First-principles data

Task: estimate the MACE-MPA-0 (machine-learned potential) result for NbV3S12 in P1, No. 1 (remark: doubtful: it includes the strain energy of another functional's geometry).
Answer: energy of mixing from NbS3 and VS3 in the P-1 structure 12.71 meV/atom

Task: estimate the r²SCAN+rVV10 result for Mg2Rh2Al in P4/mbm, No. 127.
Answer: density of states within about 0.4 eV of the Fermi level 0.247 states/eV per atom

Q: What does HSE03 give for AuZn5 in P-62m, No. 189?
A: The calculated band gap is 0.00 eV.

Q: What does HSE06+D3(BJ) give for an atomically thin sheet of SbSe in C2/m, No. 12 (layer count 3) (remark: doubtful)?
A: The calculated band gap is 0.21 eV.

Q: What does PBEsol give for SrSn2Se3 in P-3m1, No. 164?
A: The calculated widest gap near the Fermi level is 0.292 eV and the calculated gap between filled and empty levels is 0.292 eV.

Q: What does B3LYP give for Sr2TeSe5 in Cmm2?
A: The calculated band gap is 2.31 eV.

Task: estimate the PET-OMAD-S (machine-learned potential) result for the Au2Sn2Sb (010) surface in Cmc2_1, No. 36 (12.6 Å thick film).
Answer: surface energy 0.54 J/m²

Task: estimate the HSE06 result for the CsNa2Bi (110) surface in Fm-3m, No. 225 (8.6 Å thick film).
Answer: ionization energy 2.92 eV

Q: What does LDA give for the (11-20) surface of Ni2AuInSb in P3m1 (8.5 Å film)?
A: The work function is 4.72 eV.

Q: What does PBEsol give for SrCaZrPbO6 in R3, No. 146?
A: The density is 6.225 g/cm³, the mean distance to the nearest neighbour is 2.155 Å, the lattice constant a is 5.791 Å, the lattice constant c is 14.39 Å, the mean distance from Ca to its 6 nearest neighbours is 2.405 Å and the mean distance from Sr to its 6 nearest neighbours is 2.574 Å.

Task: estimate the r2SCAN result for the point defect C_N (next to 3 Cr and 3 Ti) in CrTi2ZrN4 in R3m, No. 160 (on 1 of 16 sublattice sites).
Answer: substitution energy 1.51 eV

Q: What does r2SCAN give for the MnGaB (110) surface in Cmmm, No. 65 (8.3 Å thick film)?
A: The density of states within about 0.2 eV of the Fermi level is 0.349 states/eV per atom, the spin polarisation near the Fermi level is 3.82 % and the largest spin moment on one atom is 2.879 μB.

Q: What does PBEsol give for Ca2Ir3NiGe4 in C222, No. 21?
A: The density of states within about 0.4 eV of the Fermi level is 0.544 states/eV per atom.

Q: What does PET-OMat-S (machine-learned potential) give for GdScGe in I4/mmm?
A: The volume is 23.8 Å³ per atom.

Task: estimate the PBEsol result for Fe2Al in P-3m1, No. 164 (remark: without LO-TO splitting).
Answer: highest zone-center phonon 340 cm⁻¹

Q: What does r2SCAN give for Sc4Si2TeSe in P2/m, No. 10?
A: The energy of mixing from Sc2SiTe and Sc2SiSe in the R-3m structure is 17.10 meV/atom.

Task: estimate the rMGGAC result for RbCsAu4As2 in F222, No. 22 (remark: doubtful).
Answer: refractive index at 589 nm 3.485

Task: estimate the PBEsol result for the (010) surface of In5As2Sb3 in Imm2 (11.2 Å film).
Answer: surface energy 0.44 J/m²

Q: What does optPBE-vdW give for SnSi6C in P1, No. 1?
A: The calculated gap between filled and empty levels is 0.000 eV.

Task: estimate the HISS result for Ge substituting for Si (7-fold site) in Pd2AuSi4 in R-3m (1 in 28).
Answer: density of states within about 0.4 eV of the Fermi level 0.245 states/eV per atom

Task: estimate the HSE06 result for the point defect Sn_Bi in Pt5InBi in P4/mmm, No. 123 (on 1 of 4 sublattice sites).
Answer: density of states within about 0.4 eV of the Fermi level 0.245 states/eV per atom

Task: estimate the HSE06 result for AlBNSb in P3m1, No. 156.
Answer: calculated band gap 0.00 eV

Q: What does HSE06 give for the (110) surface of Mg3IrAu2 in P4/mmm (13.4 Å film)?
A: The calculated band gap is 0.00 eV.

Task: estimate the PBEsol result for RhNi4 in I4/m, No. 87.
Answer: formation energy 0.02 eV per atom